Computed values

crystal & symmetry & case & method & density of states within about 0.4 eV of the Fermi energy [states/eV per atom] \\
\hline
tetragonal YZrSb & I4/mmm, tetragonal & Ga at the Sb position, 1 in 10 & r2SCAN & 0.939 \\
hexagonal Ba5Ga5Sn & P-6m2, hexagonal & As at the Sn position, 1 in 4 & PBEsol & 0.385 \\
tetragonal Y4AuAl3 & P4/mmm, tetragonal & neutral vacant Y site (14-fold site), 32-atom cell & mBEEF & 0.477 \\
Mn5Si3-type Y5Si3 & - & - & HISS & 0.409 \\